First-principles data

## baddeleyite (zirconia), As atom occupying an O lattice site, O_3c site, defect charge +5, As relaxed to an interstitial-like position next to the vacated site
GGA-PBEsol results
closest As···O contact distance among O atoms adjacent to As or to its site before relaxation: 1.82 Å
As–O stretching force constant for the nearest O among the neighbors of As and of its initial site: 14.1 eV/Å²
arsenic–oxygen separation (2nd closest O atom neighbouring As or its initial position): 1.86 Å
k_stretch(As–O) for the 2nd nearest O neighbouring As or its starting site: 10.5 eV/Å²
distance r(As–O) to the 3rd nearest of the O atoms adjacent to As or to its site before relaxation: 1.91 Å
As–O stretching force constant for the 3rd nearest O among the neighbors of As and of its initial site: 5.6 eV/Å²